Simulation summary

At the r2SCAN+rVV10 level, tetrakis(tert-butoxo)hafnium adsorbed on a-MoO3 with 4.1 OH/nm² (Mo native oxide model) (lateral cell area: 1.46 nm²) (remark: one patch of a glass that a learned potential made) shows a shortest Hf–O distance between the molecule and the surface (Hf in the molecule, O in the surface) of 2.23 Å, a shortest O–Mo distance between the molecule and the surface (O in the molecule, Mo in the surface) of 2.16 Å, a shortest O–H distance between the molecule and the surface (O in the molecule, H in the surface) of 1.46 Å, a maximum fractional increase in the molecule's Hf-O bond length upon adsorption of 11 % and a net Bader charge on the adsorbed molecule of 0.23 e.